First-principles data

compound & symmetry & theory & remark & TaSn$_{3}$S$_{5}$Se$_{3}$–TaSn$_{3}$S$_{5}$Te$_{3}$ mixing energy (Pm endmembers as reference) [meV per atom] \\
\hline
TaSn3S5TeSe2 & Pm & LDA & doubtful: it includes the strain energy of another functional's geometry & 3.183 \\